Calculated properties

When the reaction N-H* + HfCp(NMe2)3 → N-Hf(C5H5)(NMe2)2* + HNMe2 (HfCp(NMe2)3 = (cyclopentadienyl)tris(dimethylamido)hafnium) at a full inhibitor layer of butylamine (bound by BuNH2 → C4H11N*; 1.7 per nm²) on a-Si3N4 with 4.3 NH2/nm² and 4.3 NH/nm² (in-plane cell area 1.16 nm², pressure of the gas 10 Pa) is calculated with transition-state theory on rev-vdW-DF2//r²SCAN+rVV10 (remark: not checked against measurements; an unconfirmed saddle; its edge-sharing tetrahedra may be unusually reactive; one patch of a glass that a learned potential made; the slab has a lower form; with estimated vibrations), the log10 of the rate constant of the reaction from the adsorbed state in s⁻¹ (250 °C) is -0.5. We ran transition-state theory on ωB97M-V//r²SCAN+rVV10 on the reaction O-[C5H13O2Si]* + MoO2Cl2 → O-MoO2Cl* + [C5H13O2Si]Cl* at a full inhibitor layer of trimethoxy(propyl)silane (bound by Si(nPr)(OMe)3 + H* → SiC5H13O2* + CH4O; 2.3 per nm²), less one molecule per cell, on monoclinic ZrO2(-111), hydroxylated (4.5 bridging OH per nm²) (in-plane cell area 1.33 nm², pressure of the gas 10 Pa) (remark: not checked against measurements; with estimated vibrations) and found that its log10 of the rate constant of the reaction from the adsorbed state in s⁻¹ (400 °C) is -4.2. We ran transition-state theory on ωB97M-V//r²SCAN+rVV10 on the reaction [CH3S]* + Hf(NMe2)4 → NMe2* + [CH3S]Hf(NMe2)3 (Hf(NMe2)4 = tetrakis(dimethylamido)hafnium) at a full inhibitor layer of methanethiol (bound by MeSH + OH* → CH3S* + H2O; 3.3 per nm²), less one molecule per cell, on a-HfO2 with a surface OH coverage of 6.7 per nm² (in-plane cell area 1.19 nm², pressure of the gas 10 Pa) (remark: not checked against measurements; from a constrained structure, not a true saddle; one patch of a glass that a learned potential made; the products lie above the transition state; with estimated vibrations) and found that its log10 of the rate constant of the reaction from the adsorbed state in s⁻¹ (250 °C) is 7.4. We ran transition-state theory on optB88-vdW//r²SCAN+rVV10 on the reaction HfCp(NMe2)3 → C11H22HfN3* + H* (by C-H scission; HfCp(NMe2)3 = (cyclopentadienyl)tris(dimethylamido)hafnium) at a full inhibitor layer of butanoic acid (bound by nPrCOOH → C4H7O2* + ½ H2; 6.3 per nm²) on bare ruthenium(0001) (in-plane cell area 1.57 nm², pressure of the gas 10 Pa) (remark: not checked against measurements; a surface atom is drawn up, over an unknown barrier; from a constrained structure, not a true saddle; with estimated vibrations) and found that its log10 of the rate constant of the reaction from the adsorbed state in s⁻¹ (250 °C) is -67.0. When the reaction O-H* + HfCp(NMe2)3 → O-Hf(C5H5)(NMe2)2* + HNMe2 (HfCp(NMe2)3 = (cyclopentadienyl)tris(dimethylamido)hafnium) at a full inhibitor layer of butylphosphonic acid (bound by BuPO3H2 + OH* → PC4H10O3* + H2O; 3.4 per nm²) on amorphous SiO2 with 4.1 OH per nm² (1.45 nm² cell, gas at 10 Pa) is calculated with transition-state theory on rev-vdW-DF2//r²SCAN+rVV10 (remark: not checked against measurements; from a constrained structure, not a true saddle; one patch of a glass that a learned potential made; the slab has a lower form; the true top may be higher; with estimated vibrations), the log10 of the rate constant of the reaction from the adsorbed state in s⁻¹ (250 °C) is -16.1. We ran transition-state theory on rev-vdW-DF2//r²SCAN+rVV10 on the reaction Hf(NMe2)4 → Hf(NMe2)3* + NMe2* (Hf(NMe2)4 = tetrakis(dimethylamido)hafnium) at a full inhibitor layer of butanal (bound by butanal → C4H7O* + ½ H2; 5.9 per nm²), less one molecule per cell, on bare Mo(110) (1.54 nm² cell, gas at 10 Pa) (remark: not checked against measurements; from a constrained structure, not a true saddle; with estimated vibrations) and found that its log10 of the rate constant of the reaction from the adsorbed state in s⁻¹ (250 °C) is -39.8. When the reaction [C5H13O2Si]* + Ru(tmm)(CO)3 → [C5H13O2Si]Ru(tmm)(CO)2* + CO (Ru(tmm)(CO)3 = tricarbonyl(trimethylenemethane)ruthenium) at a full inhibitor layer of trimethoxy(propyl)silane (bound by Si(nPr)(OMe)3 + H* → SiC5H13O2* + CH4O; 1.6 per nm²) on a-Ta2O5 with a surface OH coverage of 4.7 per nm² (in-plane cell area 1.27 nm², pressure of the gas 10 Pa) is calculated with transition-state theory on rev-vdW-DF2//r²SCAN+rVV10 (remark: not checked against measurements; an unconfirmed saddle; one patch of a glass that a learned potential made; the slab has a lower form; with estimated vibrations), the log10 of the rate constant of the reaction from the adsorbed state in s⁻¹ (250 °C) is -4.9. We ran transition-state theory on rev-vdW-DF2//r²SCAN+rVV10 on the reaction [C5H7O2]* + MoOF4 → F* + [C5H7O2]MoOF3* at a full inhibitor layer of acetylacetone (enol) (bound by Hacac + OH* → C5H7O2* + H2O; 3.6 per nm²), less one molecule per cell, on amorphous Al2O3 with 7.2 OH per nm² (1.11 nm² cell, gas at 10 Pa) (remark: not checked against measurements; one patch of a glass that a learned potential made; the slab has a lower form; with estimated vibrations) and found that its log10 of the rate constant of the reaction from the adsorbed state in s⁻¹ (400 °C) is -0.5. We ran transition-state theory on rev-vdW-DF2//r²SCAN+rVV10 on the reaction imidazole → C3H3N2* + H* (by C-H scission) on bare tungsten(110) (in-plane cell area 1.13 nm², pressure of the gas 10 Pa) (remark: this method missed its lab check on sticking probabilities; a lower path may exist) and found that its log10 of the rate constant of the reaction from the adsorbed state in s⁻¹ (250 °C) is 4.6. We ran transition-state theory on optB88-vdW//r²SCAN+rVV10 on the reaction RuCp2 → C10H9Ru* + H* (by C-H scission, with the H going to the surface's N; RuCp2 = bis(cyclopentadienyl)ruthenium) at a full inhibitor layer of butanal (bound by butanal → C4H7O* + ½ H2; 5.6 per nm²), less one molecule per cell, on TiN(100) (clean surface) (in-plane cell area 1.78 nm², pressure of the gas 10 Pa) (remark: not checked against measurements; a spectator ligand has slipped on or left its metal; an unconfirmed saddle; with estimated vibrations) and found that its log10 of the rate constant of the reaction from the adsorbed state in s⁻¹ (250 °C) is -18.0. When the reaction Hf(NMe2)4 → Hf(NMe2)3* + NMe2* (Hf(NMe2)4 = tetrakis(dimethylamido)hafnium) at a full inhibitor layer of ethanethiol (bound by EtSH → C2H5S* + ½ H2; 6.1 per nm²), less one molecule per cell, on bare copper(111) (in-plane cell area 1.48 nm², pressure of the gas 10 Pa) is calculated with transition-state theory on optB88-vdW//r²SCAN+rVV10 (remark: not checked against measurements; from a constrained structure, not a true saddle; with estimated vibrations), the log10 of the rate constant of the reaction from the adsorbed state in s⁻¹ (250 °C) is -17.0. We ran transition-state theory on HSE06-D3(BJ)//r²SCAN+rVV10 on the reaction RuCp2 → Ru(C5H5)* + C5H5* (RuCp2 = bis(cyclopentadienyl)ruthenium) on amorphous WO3 with 4.1 OH per nm² (a model of tungsten's native oxide) (1.46 nm² cell, gas at 10 Pa) (remark: r2SCAN+rVV10 missed its lab check on sticking probabilities; an upper limit; from a constrained structure, not a true saddle; one patch of a glass that a learned potential made; with estimated vibrations) and found that its log10 of the rate constant of the reaction from the adsorbed state in s⁻¹ (250 °C) is -21.8. When the reaction [C4H12NSi]* + Ru(tmm)(CO)3 → [C4H12NSi]Ru(tmm)(CO)2* + CO (Ru(tmm)(CO)3 = tricarbonyl(trimethylenemethane)ruthenium) at a full inhibitor layer of bis(dimethylamino)dimethylsilane (bound by SiMe2(NMe2)2 + H* → SiC4H12N* + C2H7N; 1.9 per nm²), less one molecule per cell, on disordered RuO2 layer on Ru(0001), with 3.8 OH per nm² (a model of ruthenium's native oxide) (in-plane cell area 1.57 nm², pressure of the gas 10 Pa) is calculated with transition-state theory on rev-vdW-DF2//r²SCAN+rVV10 (remark: not checked against measurements; an unconfirmed saddle; its electronic state is in doubt; one patch of a glass that a learned potential made; with estimated vibrations), the log10 of the rate constant of the reaction from the adsorbed state in s⁻¹ (250 °C) is -6.5.